Calculated properties

| Formula | Space group | Case | Method | Remark | Result |
|---|---|---|---|---|---|
| La2Rh2In3 | C2/m | (1 0 0) facet, 9.4 Å thick layer | r2SCAN+SOC | - | work function φ 3.24 eV |
| VCr7 | Cmmm | - | r²SCAN | - | calculated electronic band gap 0.00 eV |
| Nb9TeSe5 | Fmm2 | - | PET-MAD-S 1.6 (machine-learned potential) | doubtful: it includes the strain energy of another functional's geometry | E_f -0.68 eV/atom |
| CsHSe | R3m | (11-20) facet, 16.8 Å thick layer | r²SCAN | - | surface energy 0.17 J m-2 |
| Cu6SnO8 | Fm-3m | neutral missing O atom, 30 atoms per supercell | LDA | - | N(E) within ~0.4 eV of EF 0.432 states/eV per atom |
| theta-Al2O3 | C2/m | Ge substituting for Al (4-fold site), 1 out of 24 | MS1 | - | total spin magnetic moment of the cell 1 Bohr magnetons; maximum site-projected spin moment 0.313 Bohr magnetons |
| ordered Cd0.2Hg0.8Se0.2Te0.8 | P1 | - | LDA | doubtful: it includes the strain energy of another functional's geometry | E_f -0.20 eV/atom |
| KHgTlTe | F-43m | - | GGA-PBEsol | - | calculated largest gap near EF 1.117 eV; calculated E_LUMO − E_HOMO 1.117 eV |